We ran r²SCAN+D3(BJ) on wurtzite AlP in #186 and found that its volume per atom is 20.3 Å³ per atom.
When cubic perovskite NbO$_3$Sr is calculated with LDA, the incompressibility is 204 GPa.
When MnNi$_2$O$_6$Ti in #146 is calculated with PET-OMat-S (machine-learned potential), the single-crystal elastic constant C44 is 82.02 GPa, the ν$_H$ is 0.290, the longitudinal sound velocity v$_l$ (polycrystalline) is 7.440 km s⁻¹, the transverse sound velocity v$_t$ of the polycrystalline aggregate is 4.044 km s⁻¹ and the Debye temperature derived from elastic moduli is 621.0 K.
When AgInAsCl in I212121 (-0.5% biaxial strain in the (001) plane) is calculated with PBEsol (remark: doubtful: the gap is so narrow that the bands may be crossed or inverted), the calculated E$_g$^dir is 0.351 eV.